Relaxed structures from a DFT study of these cases:
- H2 adsorbed on amorphous MoO3 with 4.1 OH per nm² (a model of molybdenum's native oxide), carrying the product of Ru(PhEt)(Et-chd) → Ru(PhEt)* + Et-chd
- the reaction Ru(PhEt)* + H2 → Ru(H2)* + PhEt on amorphous MoO3 with 4.1 OH per nm² (a model of molybdenum's native oxide), carrying the product of Ru(PhEt)(Et-chd) → Ru(PhEt)* + Et-chd
- the reaction Ru(PhEt)* + H2 → RuH(PhEt)* + H* (with that H on an atom that held the fragment) on amorphous MoO3 with 4.1 OH per nm² (a model of molybdenum's native oxide), carrying the product of Ru(PhEt)(Et-chd) → Ru(PhEt)* + Et-chd
- the reaction Ru(PhEt)* + H2 → RuH(PhEt·H)* on amorphous MoO3 with 4.1 OH per nm² (a model of molybdenum's native oxide), carrying the product of Ru(PhEt)(Et-chd) → Ru(PhEt)* + Et-chd

They can include metastable forms and reference structures, such as a clean host or a free molecule. Learned potentials proposed many of the starting structures, and made any amorphous part.

A slab (C8H18Mo24O75Ru, net moment 2 μB), relaxed in r2SCAN+rVV10 with the first 43 atoms held:
126
Lattice="13 0 0 -6.5 11.2583 0 0 0 30" pbc="T T F"
O -2.151 4.494 6
O -0.95 9.185 7.229
O 8.567 1.091 7.396
Mo -2.117 4.834 7.626
O -1.539 6.527 7.747
O 6.435 5.624 7.984
O 9.152 5.327 8.115
O -0.499 4.087 8.322
O 10.257 3.019 8.43
O 5.813 8.746 8.506
O 2.169 2.164 8.592
O 3.189 4.625 8.637
Mo -1.074 8.255 8.609
O 0.763 7.199 8.722
Mo 8.963 1.84 8.828
O 2.924 8.847 8.979
O 7.749 3.328 9.081
Mo 7.602 5.463 9.164
O -2.623 8.65 9.317
O 4.824 2.537 9.488
Mo 2.947 3.269 9.6
O 0.022 9.267 9.84
O 9.829 0.616 9.915
O -0.38 1.605 9.937
O 7.693 7.056 9.885
Mo 1.635 8.255 9.87
Mo -0.291 3.282 9.985
O -5.095 9.765 10.029
O 7.378 1.193 10.089
Mo 6.277 8.704 10.109
O -2.503 11.09 10.23
Mo 6.331 2.698 10.397
O 1.331 3.843 10.587
O 6.424 4.612 10.554
O -1.199 6.78 10.633
O 5.244 7.024 10.683
O 5.21 9.742 10.908
Mo -3.538 9.984 10.949
O 9.081 5.018 10.977
O -1.529 3.874 11.064
O 2.178 7.141 11.236
O 3.85 4.557 11.278
O 2.118 9.838 11.312
O 3.063 2.029 11.43
Mo 9.022 0.259 11.643
O 9.095 2.44 11.704
Mo 4.953 5.742 11.855
O 5.969 2.435 12.049
O -2.645 8.648 11.983
Mo 9.68 4.031 12.278
Mo -1.497 7.229 12.267
O 6.99 8.21 12.445
O -4.129 10.888 12.377
O 10.346 0.202 12.656
O 7.575 0.565 12.888
O 0.743 1.86 12.874
O -2.146 5.739 12.94
O 0.161 7.542 12.907
Mo 2.723 1.522 13.048
O 6.171 5.102 13.067
O 4.019 6.732 13.05
Mo 2.08 7.135 13.196
O -1.776 3.183 13.485
O 4.519 0.748 13.611
O 8.733 4.357 13.7
Mo 6.25 1.173 14.018
O 2.986 3.004 13.992
O 1.885 5.585 14.005
Mo -0.378 2.377 14.192
Mo 6.784 8.396 14.162
O 2.331 8.43 14.268
O -2.073 7.92 14.458
O 5.506 9.535 14.571
O 6.299 2.832 14.689
H -2.026 5.228 14.714
O 2.032 0.654 14.902
O -4.728 9.015 14.867
H 2.812 9.846 14.872
Mo 6.166 4.795 14.956
O 6.537 6.804 15.026
H -2.32 10.593 14.977
O 12.026 1.008 15.105
O 0.599 3.454 15.183
O 6.514 0.176 15.347
O 3.22 10.659 15.27
Ru 2.475 4.26 15.426
O 4.501 4.805 15.414
O -2.04 5.057 15.675
O -2.614 10.244 15.838
H 8.097 6.872 16.022
Mo -2.74 8.226 16.022
H 0.461 5.96 16.146
O 9.57 2.687 16.257
H 2.751 2.837 16.337
O 7.507 4.63 16.267
O 9.024 6.772 16.317
Mo 4.742 10.627 16.272
H 2.809 6.834 16.359
Mo -4.507 11.007 16.432
Mo 9.392 4.39 16.481
O 6.75 10.697 16.711
H 2.978 3.474 16.85
C 1.131 5.569 16.902
C 2.447 6.052 17.017
H 10.307 1.497 17.051
O -1.512 7.839 17.086
O 4.615 9.209 17.16
O 10.722 0.664 17.449
O -3.999 9.268 17.429
O 2.407 0.895 17.594
H -0.422 4.38 17.784
C 0.596 4.726 17.903
H -4.715 8.789 17.858
O 9.703 4.608 18.117
C 3.201 5.701 18.164
H 4.199 6.104 18.283
H -0.412 2.154 18.811
C 1.348 4.355 18.996
C 2.66 4.876 19.118
H -1.303 3.443 19.625
C -0.484 2.731 19.736
H 3.248 4.605 19.99
C 0.834 3.418 20.055
H 1.608 2.665 20.234
H -0.754 2.039 20.534
H 0.749 3.977 20.996

A slab (C8H18Mo24O75Ru, net moment 2 μB), relaxed in r2SCAN+rVV10 with the first 43 atoms held:
126
Lattice="13 0 0 -6.5 11.2583 0 0 0 30" pbc="T T F"
O -2.151 4.494 6
O -0.95 9.185 7.229
O 8.567 1.091 7.396
Mo -2.117 4.834 7.626
O -1.539 6.527 7.747
O 6.435 5.624 7.984
O 9.152 5.327 8.115
O -0.499 4.087 8.322
O 10.257 3.019 8.43
O 5.813 8.746 8.506
O 2.169 2.164 8.592
O 3.189 4.625 8.637
Mo -1.074 8.255 8.609
O 0.763 7.199 8.722
Mo 8.963 1.84 8.828
O 2.924 8.847 8.979
O 7.749 3.328 9.081
Mo 7.602 5.463 9.164
O -2.623 8.65 9.317
O 4.824 2.537 9.488
Mo 2.947 3.269 9.6
O 0.022 9.267 9.84
O 9.829 0.616 9.915
O -0.38 1.605 9.937
O 7.693 7.056 9.885
Mo 1.635 8.255 9.87
Mo -0.291 3.282 9.985
O -5.095 9.765 10.029
O 7.378 1.193 10.089
Mo 6.277 8.704 10.109
O -2.503 11.09 10.23
Mo 6.331 2.698 10.397
O 1.331 3.843 10.587
O 6.424 4.612 10.554
O -1.199 6.78 10.633
O 5.244 7.024 10.683
O 5.21 9.742 10.908
Mo -3.538 9.984 10.949
O 9.081 5.018 10.977
O -1.529 3.874 11.064
O 2.178 7.141 11.236
O 3.85 4.557 11.278
O 2.118 9.838 11.312
O 3.056 2.029 11.418
Mo 9.021 0.26 11.645
O 9.09 2.439 11.701
Mo 4.965 5.732 11.843
O -2.635 8.636 11.987
O 5.98 2.449 12.053
Mo 9.672 4.027 12.281
Mo -1.495 7.225 12.265
O 6.986 8.189 12.442
O -4.119 10.883 12.369
O 10.35 0.205 12.652
O 7.582 0.564 12.883
O 0.741 1.945 12.88
O -2.157 5.748 12.939
O 0.184 7.521 12.895
O 4.021 6.743 13.034
Mo 2.708 1.545 13.05
O 6.143 5.115 13.09
Mo 2.091 7.114 13.187
O -1.8 3.201 13.495
O 4.552 0.741 13.606
O 8.71 4.361 13.69
Mo 6.259 1.17 14.026
O 3.03 2.992 14.047
O 1.927 5.59 14.02
Mo -0.387 2.409 14.202
Mo 6.79 8.383 14.161
O 2.333 8.39 14.279
O -2.045 7.911 14.457
O 5.516 9.524 14.567
O 6.306 2.835 14.705
H -2.037 5.222 14.721
O 2.026 0.632 14.874
O -4.715 8.998 14.855
H 2.825 9.866 14.88
Mo 6.165 4.78 14.976
O 6.543 6.797 15.035
H -2.31 10.59 14.954
O 12.041 1.014 15.098
O 0.583 3.482 15.209
O 3.239 10.676 15.261
O 6.533 0.172 15.352
Ru 2.456 4.271 15.463
O 4.51 4.8 15.464
O -2.044 5.059 15.682
O -2.604 10.239 15.816
H 8.104 6.875 16.018
Mo -2.728 8.224 16.014
H 0.467 6.034 16.091
O 9.565 2.698 16.268
O 7.503 4.636 16.289
H 2.837 6.849 16.345
O 9.032 6.772 16.312
Mo 4.764 10.637 16.272
H 2.766 2.865 16.373
Mo -4.496 11.003 16.41
Mo 9.391 4.399 16.499
O 6.759 10.687 16.699
H 2.876 3.515 16.919
C 1.105 5.651 16.878
C 2.433 6.1 17.016
H 10.322 1.501 17.056
O -1.509 7.842 17.09
O 4.618 9.217 17.155
O -3.985 9.269 17.416
O 10.743 0.673 17.451
O 2.421 0.902 17.558
H -0.509 4.553 17.778
H -4.7 8.791 17.849
C 0.52 4.872 17.897
O 9.715 4.615 18.133
C 3.144 5.773 18.195
H 4.151 6.149 18.325
C 1.225 4.535 19.034
C 2.549 5.008 19.172
H 0.041 2.885 19.672
C 0.573 3.728 20.121
H 3.102 4.761 20.072
H -1.203 4.962 20.302
H 1.342 3.308 20.774
C -0.41 4.569 20.94
H 0.097 5.415 21.407
H -0.87 3.968 21.725

A slab (C8H16Mo24O75Ru), relaxed in r2SCAN+rVV10 with the first 43 atoms held:
124
Lattice="13 0 0 -6.5 11.2583 0 0 0 30" pbc="T T F"
O -2.151 4.494 6
O -0.95 9.185 7.229
O 8.567 1.091 7.396
Mo -2.117 4.834 7.626
O -1.539 6.527 7.747
O 6.435 5.624 7.984
O 9.152 5.327 8.115
O -0.499 4.087 8.322
O 10.257 3.019 8.43
O 5.813 8.746 8.506
O 2.169 2.164 8.592
O 3.189 4.625 8.637
Mo -1.074 8.255 8.609
O 0.763 7.199 8.722
Mo 8.963 1.84 8.828
O 2.924 8.847 8.979
O 7.749 3.328 9.081
Mo 7.602 5.463 9.164
O -2.623 8.65 9.317
O 4.824 2.537 9.488
Mo 2.947 3.269 9.6
O 0.022 9.267 9.84
O 9.829 0.616 9.915
O -0.38 1.605 9.937
O 7.693 7.056 9.885
Mo 1.635 8.255 9.87
Mo -0.291 3.282 9.985
O -5.095 9.765 10.029
O 7.378 1.193 10.089
Mo 6.277 8.704 10.109
O -2.503 11.09 10.23
Mo 6.331 2.698 10.397
O 1.331 3.843 10.587
O 6.424 4.612 10.554
O -1.199 6.78 10.633
O 5.244 7.024 10.683
O 5.21 9.742 10.908
Mo -3.538 9.984 10.949
O 9.081 5.018 10.977
O -1.529 3.874 11.064
O 2.178 7.141 11.236
O 3.85 4.557 11.278
O 2.118 9.838 11.312
O 3.067 2.027 11.408
Mo 9.035 0.253 11.644
O 9.132 2.447 11.742
Mo 4.949 5.745 11.855
O -2.639 8.659 11.976
O 5.969 2.437 12.05
Mo 9.69 4.052 12.294
Mo -1.483 7.241 12.263
O 6.987 8.233 12.437
O -4.147 10.891 12.35
O 10.352 0.189 12.664
O 7.579 0.556 12.872
O 0.75 1.849 12.9
O -2.135 5.756 12.945
O 0.164 7.617 12.857
Mo 2.734 1.551 13.041
O 6.196 5.143 13.025
O 4.005 6.72 13.077
Mo 2.103 7.172 13.212
O -1.709 3.264 13.536
O 4.496 0.772 13.598
O 8.695 4.378 13.694
O 2.97 3.082 13.885
Mo 6.255 1.142 14.007
O 1.761 5.697 14.068
Mo -0.317 2.435 14.249
Mo 6.807 8.411 14.16
O 2.296 8.456 14.316
O -2.056 7.927 14.443
O 5.545 9.559 14.603
O 6.38 2.786 14.679
H -1.991 5.236 14.734
O -4.696 9.034 14.847
O 2.068 0.694 14.876
Mo 6.305 4.76 14.906
H 2.835 9.863 14.92
H -2.317 10.598 14.923
O 6.585 6.811 15.002
O 12.037 1.073 15.135
O 6.499 0.123 15.321
O 0.71 3.446 15.265
O 4.614 4.738 15.348
O 3.253 10.673 15.313
Ru 2.678 4.259 15.37
O -2.027 5.115 15.701
O -2.593 10.259 15.793
H 8.098 6.891 16.012
Mo -2.741 8.251 15.996
O 7.564 4.641 16.301
O 9.025 6.808 16.318
Mo 4.786 10.666 16.303
O 9.649 2.742 16.379
Mo -4.459 11.047 16.41
Mo 9.442 4.449 16.555
H 3.171 6.58 16.697
H 0.746 7.149 16.749
O -6.202 10.781 16.725
C 2.448 5.847 17.038
H 10.343 1.531 17.101
O -1.526 7.902 17.089
C 1.09 6.21 17.165
O 4.691 9.253 17.2
O -3.985 9.304 17.405
O 10.76 0.689 17.488
O 2.539 0.907 17.558
C 2.874 4.633 17.634
H 3.934 4.423 17.729
C 0.209 5.394 17.835
H -4.71 8.835 17.83
H -0.825 5.698 17.932
O 9.742 4.737 18.182
H -1.12 2.993 18.317
C 1.954 3.82 18.327
C 0.62 4.176 18.416
H 2.311 2.91 18.787
C -0.409 3.313 19.088
H 0.626 1.407 19.151
C 0.11 2.092 19.826
H -1.003 3.945 19.757
H -0.721 1.548 20.277
H 0.805 2.368 20.622

A slab (C8H18Mo24O75Ru, net moment 2 μB), relaxed in r2SCAN+rVV10 with the first 43 atoms held:
126
Lattice="13 0 0 -6.5 11.2583 0 0 0 30" pbc="T T F"
O -2.15 4.494 6
O -0.95 9.185 7.229
O 8.567 1.091 7.396
Mo -2.117 4.834 7.626
O -1.539 6.527 7.747
O 6.435 5.624 7.984
O 9.152 5.327 8.115
O -0.499 4.086 8.322
O 10.257 3.019 8.43
O 5.812 8.746 8.506
O 2.169 2.164 8.592
O 3.189 4.625 8.637
Mo -1.074 8.255 8.609
O 0.763 7.199 8.722
Mo 8.962 1.84 8.828
O 2.924 8.847 8.979
O 7.749 3.328 9.081
Mo 7.602 5.463 9.164
O -2.623 8.65 9.317
O 4.824 2.537 9.488
Mo 2.947 3.269 9.6
O 0.022 9.267 9.84
O 9.829 0.616 9.915
O -0.38 1.605 9.937
O 7.693 7.056 9.885
Mo 1.635 8.255 9.87
Mo -0.29 3.282 9.985
O -5.095 9.765 10.029
O 7.378 1.193 10.089
Mo 6.277 8.704 10.109
O -2.503 11.09 10.23
Mo 6.331 2.698 10.397
O 1.331 3.843 10.587
O 6.424 4.612 10.554
O -1.199 6.78 10.633
O 5.244 7.024 10.683
O 5.21 9.742 10.908
Mo -3.538 9.984 10.949
O 9.081 5.018 10.977
O -1.529 3.874 11.064
O 2.178 7.141 11.236
O 3.85 4.557 11.278
O 2.118 9.838 11.312
Mo 9.023 0.259 11.633
O 3.052 2.123 11.57
O 9.095 2.439 11.587
Mo 4.925 5.756 11.89
O -2.684 8.613 11.98
O 5.974 2.441 12.054
Mo 9.706 3.996 12.217
Mo -1.525 7.206 12.264
O 7.21 8.305 12.312
O -4.099 10.914 12.354
O 10.347 0.219 12.653
O 0.153 7.602 12.812
O 7.591 0.6 12.87
O 0.705 1.71 12.932
O -2.18 5.72 12.919
O 6.134 5.155 13.068
O 3.931 6.691 13.087
Mo 2.706 1.587 13.184
Mo 1.995 7.059 13.188
O 11.045 2.963 13.448
O 8.591 4.265 13.566
O 4.475 0.866 13.686
O 1.653 5.474 13.836
Mo 6.274 1.188 14.023
Mo 7.167 8.368 14.052
Mo -0.574 2.092 14.161
O 2.706 3.033 14.166
O -1.868 7.97 14.437
O 2.201 8.192 14.447
O 5.685 9.133 14.64
O 6.511 2.8 14.712
O -4.458 9.209 14.732
Mo 7.05 4.73 14.788
O 7.421 6.731 14.789
O 2.105 0.64 15.032
O 11.99 0.634 15.024
H 2.841 9.518 14.977
H 3.601 5.051 15.093
H -2.136 10.636 15.088
O 0.177 3.215 15.244
O 6.526 0.136 15.315
O 3.337 10.317 15.307
H -0.852 4.541 15.485
Ru 2.231 4.477 15.49
O -1.575 5.161 15.731
O 5.595 5.239 15.863
H 8.665 6.739 15.862
O -2.426 10.252 15.933
H 5.539 6.184 16.068
Mo -2.371 8.232 16.069
O 8.277 4.384 16.213
Mo 4.87 10.257 16.288
O -3.494 6.719 16.384
Mo -4.407 10.824 16.441
O 10.519 2.706 16.632
Mo 10.058 4.371 16.741
H 1 6.888 16.689
O 6.866 10.398 16.686
H 3.469 6.651 16.868
C 1.42 5.951 17.033
O -1.049 7.936 17.049
C 2.82 5.813 17.083
H 10.811 1.242 17.215
O 4.715 8.824 17.156
H 4.376 4.299 17.341
C 3.319 4.508 17.36
O -3.799 9.066 17.376
O 10.966 0.29 17.511
C 2.38 3.477 17.547
H 2.748 2.466 17.639
H -4.46 8.471 17.745
O 2.464 0.533 17.767
C 0.577 5.031 17.751
H 0.17 1.837 18.03
C 1.036 3.77 17.999
H -0.416 5.343 18.044
O 10.195 4.784 18.375
C 0.229 2.716 18.682
H -0.791 3.08 18.825
H 1.844 1.916 19.904
C 0.831 2.298 20.027
H 0.227 1.511 20.48
H 0.861 3.145 20.714

A slab (C8H18Mo24O75Ru, net moment 2 μB), relaxed in r2SCAN+rVV10 with the first 43 atoms held:
126
Lattice="13 0 0 -6.5 11.2583 0 0 0 30" pbc="T T F"
O -2.151 4.494 6
O -0.95 9.185 7.229
O 8.567 1.091 7.396
Mo -2.117 4.834 7.626
O -1.539 6.527 7.747
O 6.435 5.624 7.984
O 9.152 5.327 8.115
O -0.499 4.087 8.322
O 10.257 3.019 8.43
O 5.813 8.746 8.506
O 2.169 2.164 8.592
O 3.189 4.625 8.637
Mo -1.074 8.255 8.609
O 0.763 7.199 8.722
Mo 8.963 1.84 8.828
O 2.924 8.847 8.979
O 7.749 3.328 9.081
Mo 7.602 5.463 9.164
O -2.623 8.65 9.317
O 4.824 2.537 9.488
Mo 2.947 3.269 9.6
O 0.022 9.267 9.84
O 9.829 0.616 9.915
O -0.38 1.605 9.937
O 7.693 7.056 9.885
Mo 1.635 8.255 9.87
Mo -0.291 3.282 9.985
O -5.095 9.765 10.029
O 7.378 1.193 10.089
Mo 6.277 8.704 10.109
O -2.503 11.09 10.23
Mo 6.331 2.698 10.397
O 1.331 3.843 10.587
O 6.424 4.612 10.554
O -1.199 6.78 10.633
O 5.244 7.024 10.683
O 5.21 9.742 10.908
Mo -3.538 9.984 10.949
O 9.081 5.018 10.977
O -1.529 3.874 11.064
O 2.178 7.141 11.236
O 3.85 4.557 11.278
O 2.118 9.838 11.312
O 3.055 2.018 11.398
Mo 9.023 0.259 11.645
O 9.1 2.441 11.709
Mo 4.962 5.734 11.843
O -2.638 8.636 11.984
O 5.981 2.452 12.053
Mo 9.675 4.032 12.283
Mo -1.494 7.228 12.265
O 6.986 8.209 12.443
O -4.114 10.886 12.371
O 10.35 0.201 12.654
O 7.584 0.567 12.882
O 0.744 1.949 12.872
O -2.158 5.754 12.941
O 0.185 7.529 12.892
Mo 2.714 1.554 13.037
O 4.008 6.73 13.038
O 6.162 5.136 13.077
Mo 2.087 7.125 13.198
O -1.783 3.222 13.508
O 4.556 0.751 13.605
O 8.71 4.365 13.692
Mo 6.264 1.179 14.024
O 3.044 3.028 13.994
O 1.908 5.639 14.097
Mo -0.37 2.421 14.202
Mo 6.796 8.404 14.162
O 2.345 8.43 14.25
O -2.041 7.926 14.447
O 5.52 9.541 14.576
O 6.321 2.845 14.699
H -2.02 5.231 14.74
O 2.049 0.666 14.878
O -4.709 9.023 14.852
H 2.841 9.891 14.883
H -2.302 10.605 14.942
Mo 6.189 4.792 14.96
O 6.556 6.814 15.031
O 12.053 1.029 15.1
O 0.619 3.476 15.212
O 3.247 10.695 15.283
O 6.537 0.184 15.353
O 4.528 4.807 15.428
Ru 2.506 4.25 15.467
O -2.033 5.084 15.703
O -2.591 10.254 15.806
H 8.108 6.898 16.008
Mo -2.718 8.239 16.006
O 9.586 2.729 16.319
H 2.831 2.806 16.299
O 7.51 4.652 16.288
O 9.036 6.792 16.301
H 2.488 6.923 16.336
Mo 4.779 10.663 16.281
Mo -4.475 11.022 16.408
Mo 9.395 4.433 16.521
H 0.413 5.551 16.585
O 6.78 10.717 16.698
H 3.06 3.432 16.837
H 10.345 1.532 17.076
C 2.453 6.118 17.061
O -1.496 7.855 17.077
C 1.293 5.326 17.18
O 4.65 9.245 17.17
O -3.968 9.286 17.412
O 10.768 0.699 17.464
O 2.447 0.914 17.563
H -0.774 3.864 17.594
H -4.681 8.81 17.849
H 4.347 6.651 17.942
H 0.236 2.507 18.039
C 3.477 6.012 18.022
O 9.68 4.679 18.155
C -0.055 3.523 18.339
C 1.162 4.4 18.257
C 3.335 5.124 19.066
C 2.189 4.321 19.178
H -1.594 2.829 19.681
C -0.715 3.472 19.714
H 4.114 5.043 19.814
H 2.115 3.621 20.001
H -1.037 4.466 20.026
H -0.039 3.074 20.473

A slab (C8H18Mo24O75Ru), relaxed in r2SCAN+rVV10 with the first 43 atoms held:
126
Lattice="13 0 0 -6.5 11.2583 0 0 0 30" pbc="T T F"
O -2.151 4.494 6
O -0.95 9.185 7.229
O 8.567 1.091 7.396
Mo -2.117 4.834 7.626
O -1.539 6.527 7.747
O 6.435 5.624 7.984
O 9.152 5.327 8.115
O -0.499 4.087 8.322
O 10.257 3.019 8.43
O 5.813 8.746 8.506
O 2.169 2.164 8.592
O 3.189 4.625 8.637
Mo -1.074 8.255 8.609
O 0.763 7.199 8.722
Mo 8.963 1.84 8.828
O 2.924 8.847 8.979
O 7.749 3.328 9.081
Mo 7.602 5.463 9.164
O -2.623 8.65 9.317
O 4.824 2.537 9.488
Mo 2.947 3.269 9.6
O 0.022 9.267 9.84
O 9.829 0.616 9.915
O -0.38 1.605 9.937
O 7.693 7.056 9.885
Mo 1.635 8.255 9.87
Mo -0.291 3.282 9.985
O -5.095 9.765 10.029
O 7.378 1.193 10.089
Mo 6.277 8.704 10.109
O -2.503 11.09 10.23
Mo 6.331 2.698 10.397
O 1.331 3.843 10.587
O 6.424 4.612 10.554
O -1.199 6.78 10.633
O 5.244 7.024 10.683
O 5.21 9.742 10.908
Mo -3.538 9.984 10.949
O 9.081 5.018 10.977
O -1.529 3.874 11.064
O 2.178 7.141 11.236
O 3.85 4.557 11.278
O 2.118 9.838 11.312
O 3.049 2.019 11.402
Mo 9.029 0.257 11.643
O 9.117 2.445 11.731
Mo 4.954 5.74 11.845
O -2.644 8.639 11.991
O 5.983 2.449 12.053
Mo 9.69 4.042 12.288
Mo -1.484 7.245 12.259
O 6.994 8.194 12.433
O -4.131 10.889 12.365
O 10.357 0.194 12.649
O 7.587 0.558 12.881
O 0.743 1.973 12.906
O -2.138 5.766 12.942
O 0.185 7.615 12.86
Mo 2.712 1.538 13.041
O 4.001 6.742 13.048
O 6.161 5.132 13.061
Mo 2.084 7.141 13.198
O -1.744 3.26 13.531
O 4.555 0.748 13.589
O 8.722 4.378 13.702
Mo 6.264 1.156 14.02
O 2.999 3.003 14.02
O 1.808 5.65 14.009
Mo 6.797 8.387 14.151
Mo -0.345 2.447 14.255
O 2.309 8.391 14.335
O -2.036 7.92 14.465
O 5.521 9.528 14.552
O 6.355 2.818 14.696
H -2.036 5.255 14.685
O 2.037 0.627 14.868
Mo 6.213 4.764 14.939
O -4.708 9.007 14.851
H 2.808 9.858 14.877
O 6.557 6.798 15.019
H -2.297 10.586 14.968
O 12.035 1.034 15.097
O 3.234 10.677 15.238
O 6.522 0.15 15.346
O 0.659 3.44 15.325
O 4.552 4.751 15.415
Ru 2.586 4.196 15.532
O -2.054 5.084 15.646
O -2.602 10.234 15.825
H 8.092 6.874 15.995
Mo -2.738 8.224 16.013
Mo 4.756 10.646 16.245
O 9.588 2.706 16.262
H 3.035 2.938 16.322
O 7.517 4.636 16.293
O 9.021 6.776 16.292
Mo -4.501 10.992 16.396
Mo 9.4 4.408 16.473
H 0.644 6.807 16.521
H 3.103 6.558 16.726
O 6.751 10.689 16.686
H 10.326 1.503 17.044
C 2.443 5.768 17.067
C 1.055 5.957 17.057
O -1.529 7.841 17.107
O 4.608 9.226 17.129
O 10.741 0.674 17.445
O -4.005 9.253 17.412
O 2.43 0.863 17.569
C 2.93 4.554 17.634
H -0.898 5.334 17.694
H 3.994 4.477 17.824
C 0.159 5.125 17.76
H -4.736 8.767 17.807
O 9.736 4.648 18.106
H -0.386 2.241 18.509
C 0.608 4.068 18.498
H 2.268 2.741 18.578
C 2.065 3.815 18.608
C -0.328 3.126 19.163
H -1.331 3.557 19.176
H 2.364 4.121 19.626
H 1.045 2.131 20.541
C 0.093 2.663 20.558
H -0.657 1.983 20.961
H 0.183 3.509 21.241

A slab (C8H18Mo24O75Ru), relaxed in r2SCAN+rVV10 with the first 43 atoms held:
126
Lattice="13 0 0 -6.5 11.2583 0 0 0 30" pbc="T T F"
O -2.15 4.494 6
O -0.95 9.185 7.229
O 8.567 1.091 7.396
Mo -2.117 4.834 7.626
O -1.539 6.527 7.747
O 6.435 5.624 7.984
O 9.152 5.327 8.115
O -0.499 4.086 8.322
O 10.257 3.019 8.43
O 5.812 8.746 8.506
O 2.169 2.164 8.592
O 3.189 4.625 8.637
Mo -1.074 8.255 8.609
O 0.763 7.199 8.722
Mo 8.962 1.84 8.828
O 2.924 8.847 8.979
O 7.749 3.328 9.081
Mo 7.602 5.463 9.164
O -2.623 8.65 9.317
O 4.824 2.537 9.488
Mo 2.947 3.269 9.6
O 0.022 9.267 9.84
O 9.829 0.616 9.915
O -0.38 1.605 9.937
O 7.693 7.056 9.885
Mo 1.635 8.255 9.87
Mo -0.29 3.282 9.985
O -5.095 9.765 10.029
O 7.378 1.193 10.089
Mo 6.277 8.704 10.109
O -2.503 11.09 10.23
Mo 6.331 2.698 10.397
O 1.331 3.843 10.587
O 6.424 4.612 10.554
O -1.199 6.78 10.633
O 5.244 7.024 10.683
O 5.21 9.742 10.908
Mo -3.538 9.984 10.949
O 9.081 5.018 10.977
O -1.529 3.874 11.064
O 2.178 7.141 11.236
O 3.85 4.557 11.278
O 2.118 9.838 11.312
O 3.053 2.016 11.397
Mo 9.043 0.253 11.644
O 9.156 2.44 11.742
Mo 4.947 5.744 11.849
O -2.649 8.641 11.989
O 5.989 2.45 12.056
Mo 9.684 4.054 12.293
Mo -1.496 7.239 12.259
O 7.011 8.2 12.433
O -4.132 10.892 12.364
O 10.368 0.184 12.653
O 7.6 0.563 12.879
O 0.745 1.979 12.902
O -2.176 5.774 12.912
O 0.181 7.591 12.872
Mo 2.731 1.536 13.039
O 3.997 6.743 13.049
O 6.158 5.131 13.054
Mo 2.07 7.138 13.201
O 4.565 0.75 13.581
O -1.716 3.338 13.628
O 8.673 4.362 13.677
Mo 6.277 1.155 14.016
O 3.004 3.005 14.015
O 1.82 5.648 14.023
Mo 6.818 8.383 14.152
Mo -0.312 2.441 14.27
O 2.312 8.394 14.329
O -2.051 7.914 14.462
O 5.539 9.52 14.558
O 6.38 2.81 14.701
H -1.922 4.679 14.845
O 2.049 0.628 14.86
Mo 6.244 4.761 14.934
O -4.693 9.004 14.859
H 2.829 9.86 14.885
O 6.586 6.788 15.014
H -2.283 10.577 14.955
O 12.046 1.032 15.1
O 6.53 0.141 15.336
O 3.259 10.67 15.26
O 0.69 3.416 15.355
O 4.582 4.744 15.406
Ru 2.624 4.189 15.538
O -2.118 5.088 15.71
O -2.585 10.234 15.817
H 8.106 6.885 16.032
Mo -2.724 8.22 16.02
H 3.087 2.934 16.323
O 7.517 4.638 16.327
Mo 4.787 10.624 16.26
O 9.609 2.724 16.422
O 9.021 6.799 16.369
Mo -4.476 10.996 16.392
H 0.706 6.822 16.52
Mo 9.38 4.421 16.615
H 3.162 6.548 16.727
O 6.776 10.682 16.684
H 10.366 1.48 17.117
C 2.494 5.765 17.07
C 1.107 5.968 17.057
O -1.497 7.839 17.096
O 4.637 9.196 17.13
O -3.968 9.275 17.424
O 10.786 0.639 17.479
O 2.447 0.878 17.557
C 2.969 4.549 17.64
H -0.851 5.364 17.69
H 4.033 4.463 17.832
C 0.204 5.146 17.76
H -4.693 8.785 17.827
O 9.691 4.725 18.244
H -0.352 2.257 18.533
C 0.641 4.086 18.5
H 2.289 2.743 18.587
C 2.096 3.819 18.614
C -0.305 3.156 19.168
H -1.308 3.587 19.16
H 2.396 4.126 19.632
H 1.049 2.196 20.589
C 0.095 2.724 20.58
H -0.659 2.051 20.986
H 0.172 3.587 21.244
